Calculated properties

A C atom (in C3H10N, which has no bond to the surface; bonded to 2 H, N and C) of reacted HNEtMe (turned into C3H10N (with H from the slab, with no bond to the surface)) on a-SiO₂ (4.1 OH/nm²) (adsorbate coverage of 0.69 per nm²) was studied in r2SCAN ΔSCF on r2SCAN+rVV10 geometries (remark: its lab check passed, but had no case like this; one small patch, and a learned potential made the glass; the surface is metastable, as it has a lower form; other products may be lower), where its carbon 1s ionisation energy referred to the adsorbate-free surface's vacuum level after calibration against a single measured line equals 292.08 eV.